Calculated properties

Within PET-MAD-S 1.6 (machine-learned potential), orthorhombic cobalt diantimonide is found to have a V/N of 20 A^3/atom.